Calculated properties

InGaP2 (P3m1) by PBE+D3 (remark: doubtful: it includes the strain energy of another functional's geometry) → formation energy -0.30 eV/atom
LiSnS3 (P4mm) by DFT (PBEsol) → density of states within about 0.2 eV of the Fermi level 0.335 states/eV per atom